PBEsol predicts that the lanthanum vanadium aluminum oxide La$_{2}$VAlO$_{6}$ (P4/mmm, #123) has a magnetic moment of 0.18 μB per atom.
r2SCAN gives the copper scandium aluminum oxide Cu$_{2}$ScAlO$_{4}$ (C2/m, #12) (uniaxial [010] strain of +1%) a longest distance from Cu to its first shell of neighbours of 1.847 Å and a mean transverse strain of -0.194 %.
PBE predicts that ordered Hf$_{0.25}$Zr$_{0.5}$Ti$_{0.25}$O$_{2}$ (Pmm2, #25) has a formation energy of -3.24 eV per atom.
PBE gives NdGeSi (Imma, #74) (-3% isotropic strain within the (001) plane) (remark: doubtful) a density of states within about 0.2 eV of the Fermi level of 1.248 states/eV per atom, a spin polarisation near the Fermi level of 65.64 % and an energy relative to the unstrained cell of 5.899 meV/atom.
PBE+D3(BJ)+U predicts that Zn$_{6}$S$_{2}$Se$_{3}$Te (P3m1, #156) (strained +1.5% in shear between [0001] and [1$\bar{1}$00]) has an electron effective mass of 0.14 electron masses.
r²SCAN+rVV10 predicts that ordered RuGe$_{0.25}$Si$_{0.75}$ (Pm, #6) (remark: doubtful: it includes the strain energy of another functional's geometry) has a formation energy of -0.48 eV per atom.
HSE06@PBE gives a sheet of Tl2ClI a calculated band gap of 2.80 eV.
PET-OMAD-S (machine-learned potential) predicts that beta-Nb2N (P-31m) (+1.2% biaxial strain in the (0001) plane) has a volume of 13.4 Å³ per atom.